Calculated properties

[r2SCAN meta-GGA] Mg2Cd3S5 in R3m, +1.5% (0001) biaxial strain: energy relative to the unstrained cell = 3.482 meV/atom, mean in-plane stress, positive in tension = 1.515 GPa
[GFN1-xTB (tight binding)] zinc-blende GaN in F-43m, +2.25% uniaxial strain along [111]: energy relative to the unstrained cell = 3.363 meV/atom, uniaxial stress, positive in tension = 3.676 GPa
[DFT (PBEsol)] Cs2AgAs in Cmcm, +4.5% biaxial strain in the (001) plane, other dimensions held: energy relative to the unstrained cell = 16.75 meV/atom, mean in-plane stress, positive in tension = 1.479 GPa
[vdW-DF3-opt1] Sr3Sc2O6 in I4/mmm, -2.4% biaxial strain in the (001) plane: energy relative to the unstrained cell = 13.71 meV/atom, mean in-plane stress, positive in tension = -6.173 GPa